Computed values

| formula | symmetry | system | functional | remark | result | measured |
|---|---|---|---|---|---|---|
| β-cristobalite-type germanium dioxide | I-42d | - | GGA-PBEsol | - | E_f -1.63 eV per atom | GeO2 (phase not stated): formation enthalpy = -580 kJ/mol, or -2.004 eV/atom (298 K) |
| TaNbP2 | P-6m2 | - | r2SCAN meta-GGA | - | volume per atom 16.1 A^3/atom | - |
| TiNbAl6 | Cmmm | - | PET-OMat-S (machine-learned potential) | - | shear modulus (VRH average) 85.89 GPa; modulus of elasticity (Hill average) 206.3 GPa | - |
| Fe2B | I4/mcm | no spin | DFT-LDA | doubtful | D(E) averaged from about 0.4 eV below to about 0.4 eV above EF 1.581 states/eV per atom | - |
| HfCl3 | P-31m | - | rev-vdW-DF2 | - | lattice constant a 5.995 Å; c-axis lattice parameter 5.985 Å; crystallographic density Dx 5.079 g cm⁻³; average nearest-neighbour interatomic distance 2.509 Å; minimum nearest-neighbour distance for Hf 2.509 Å | - |
| Pt4GeSi3 | Cm | +2.25% shear strain between [100] and [001] | PET-OMat-S (machine-learned potential) | - | strain energy 2.287 meV/atom; shear stress τ 2.020 GPa | - |
| MnRuPtNi9 | P4mm | - | MACE-MPA-0 (machine-learned potential) | - | E_f -0.02 eV per atom | - |
| Si8CGe7 | Amm2 | uniaxially strained by -1% along [100] | GGA-PBE | - | computed band gap 0.00 eV | - |